| Compound | Case | Theory | Remark | Result |
|---|---|---|---|---|
| amorphous In-Ga-Zn-O (In:Ga:Zn = 5:1:3) | O atom (bonded to 3 In and 1 Zn; 2.97 Å from the defect) at an O vacancy (charge 0; the missing O was bonded to 2 In and 2 Zn; nearest metals Zn at 1.5 Å, In at 1.9 Å, In at 2.0 Å, Zn at 2.9 Å and Zn at 3.5 Å) | HSE06 on r²SCAN geometries | such values missed their lab check; a learned potential made the glass; the structure isn't a minimum in HSE06 | nuclear quadrupole coupling constant C_Q of ¹⁷O 2.85 MHz |
| amorphous In$_2$O$_3$ | O atom (bonded to 4 In; 3.89 Å from the defect) at interstitial H (charge -1; as H on metal; nearest metals In at 1.9 Å, In at 2.0 Å, In at 2.8 Å, In at 3.3 Å and In at 3.6 Å) | LAK on r²SCAN geometries | such values missed their lab check; a learned potential made the glass; usually not the lowest form at this charge | nuclear quadrupole coupling constant C_Q of ¹⁷O 2.70 MHz |
| amorphous In-Ga-Zn-O (In:Ga:Zn = 4:1:1) | O atom (bonded to 4 In; 1.81 Å from the defect) at an O vacancy with one H 3.7 Å away (charge -1; as H on metal; the missing O was bonded to 4 In; the metals nearest to the vacant site are Ga at 1.7 Å, In at 1.7 Å, In at 1.8 Å, In at 3.2 Å and Zn at 3.6 Å) | HSE06 on r²SCAN geometries | such values missed their lab check; a learned potential made the glass; it may ionize in a larger cell; metals trap two of the electrons, and in HSE06 such forms are almost never as stable as charge +1 | nuclear quadrupole coupling constant C_Q of ¹⁷O -3.22 MHz |
| amorphous In-Ga-Zn oxide (In:Ga:Zn = 4:2:3) | O atom (bonded to 1 In, 1 Ga and 2 Zn; 3.21 Å from the defect) at an O vacancy with one H 2.2 Å away (charge -1; as H on metal; the missing O was bonded to 2 In and 2 Ga; the metals nearest to the vacant site are In at 1.5 Å, Zn at 1.7 Å, In at 2.3 Å, Ga at 2.8 Å and Ga at 3.7 Å) | r²SCAN | such values missed their lab check; a learned potential made the glass; metals trap two of the electrons, and in HSE06 such forms are almost never as stable as charge +1 | nuclear quadrupole coupling constant C_Q of ¹⁷O 3.44 MHz; η$_Q$ 0.46 |